DFT results

SrPd2P4 in I4/mmm, (100) slab, 10.3 Å thick layer by DFT-LDA (remark: doubtful) → vacuum work function 4.5 eV
RuIr3Co, (001)-oriented film, roughly 10 angstroms thick, using the ordered phase's crystallographic axes by r²SCAN (remark: doubtful) → D(E) averaged from about 0.2 eV below to about 0.2 eV above E_F 1.033 states/eV per atom, electron spin polarization in an energy window around E_F -5.59 %, maximum spin magnetic moment on a single atom 1.903 μB
Mg4PdAg2 in R-3m, neutral Mg vacancy defect (7-fold site), calculated in a cell of 28 atoms by HSE → D(E) averaged from about 0.4 eV below to about 0.4 eV above E_F 0.313 states/eV per atom
LaAgOSe in P4/nmm, neutral Se vacancy, 32-atom cell by DD-r²SCANH → calculated max. energy gap near E_F 2.128 eV, calculated E_gap (HOMO-LUMO) 2.128 eV
LiBa3Ru2O9 in P-3m1, neutral Li interstitial, 30-atom cell by r²SCAN → D(E) averaged from about 0.4 eV below to about 0.4 eV above E_F 0.577 states/eV per atom
ordered In0.5Ga0.5Sb in C222 by HSE → D(E) averaged from about 0.4 eV below to about 0.4 eV above E_F 0.365 states/eV per atom
VAu3 in I4/mmm by PBEsol+DMFT → largest long-lived d-shell local moment in the paramagnetic state 3.034 μB, largest instantaneous d-shell magnetic moment 3.271 μB
YNbN2 in P63/mmc, (11-20) surface, 7.9 Å film by DFT-LDA → vacuum work function 2.7 eV
MoRu3Si2 in P4/mmm, (101) surface, 11.0 Å film by HSE → vacuum work function 4.3 eV
FeBi2O6 in P4_2/mnm, Bi-site Ti, 1 out of 8 by PBEsol+DMFT → largest long-lived d-shell local moment in the paramagnetic state 4.674 μB, largest instantaneous d-shell magnetic moment 4.708 μB
Mg2TiRh4In in P4/mmm, neutral Ti vacancy defect, calculated in a cell of 32 atoms by HSE → D(E) averaged from about 0.4 eV below to about 0.4 eV above E_F 0.309 states/eV per atom
Ga3BN2P2 in P3m1, (11-20) slab, 6.7 Å thick layer by r²SCAN → average nearest-neighbor distance 1.848 Å, slab thickness between the outermost nuclei 6.436 Å, minimum interatomic distance 1.404 Å
Ni5GaSe2 in I4/mmm by PBEsol+DMFT → largest long-lived d-shell local moment in the paramagnetic state 0.091 μB, largest instantaneous d-shell magnetic moment 1.026 μB, ratio of the quasiparticle effective mass to the band mass 1.403
LaCuO3 in Imma, Cu-site Zn, 1 out of 8 by r²SCAN → substitutional energy -1.2 eV
NbPt3, (100)-oriented film, t ≈ 9 Å, outermost Pt atoms replaced with Au by GGA-PBEsol → average nearest-neighbor distance 2.708 Å, z_max − z_min of the atomic positions 7.281 Å, nearest-neighbor distance between a substituted site and the rest of the film 2.779 Å
MoCu in P4/mmm, Mo-site vanadium, 1 out of 16 by r²SCAN → a-axis lattice constant 2.552 Å, lattice constant c 4.137 Å, avg. dopant–NN distance (12 neighbors) 2.664 Å, per-atom volume change ΔV/V_0 -0.595 %
Ga3AlP3Sb in Amm2 by r²SCAN → a-axis lattice constant 3.979 Å, b 7.983 Å, lattice constant c 11.28 Å
Fe3Al2 in Fdd2, (010) surface, 12.3 Å film by r²SCAN (remark: doubtful: the cells may differ in a second way, such as a distortion that only some of them made, so their differences needn't come from the stated change) → D(E) averaged from about 0.2 eV below to about 0.2 eV above E_F 0.557 states/eV per atom, electron spin polarization in an energy window around E_F -30.15 %, maximum spin magnetic moment on a single atom 2.620 μB
Cr4SnSe8 in R-3m, neutral Se vacancy defect (site 1 of 2), 26-atom simulation cell, with respect to the elemental phases by r²SCAN (remark: doubtful: it includes the strain energy of another functional's geometry) → defect formation energy 1.2 eV
Fe4Pt3Ni in P4/mmm, (110) slab, 7.5 Å thick layer by r²SCAN → surface formation energy 2.3 J/m2
MoAl4 in Cm, Sn substituting for Al (site 6 of 7), 1 in 24 by DFT-LDA → D(E) averaged from about 0.4 eV below to about 0.4 eV above E_F 0.306 states/eV per atom
FeTi2Si2 in C2/m, (010) slab, 7.5 Å thick layer by HSE → vacuum work function 4.2 eV
KRuO3 in R-3m, Ru-site Fe, 1 out of 8 by GGA-PBEsol (remark: doubtful) → substitutional energy -0.6 eV
Zn3STe2 in Cc by GGA-PBEsol → average electron effective mass 0.11 m₀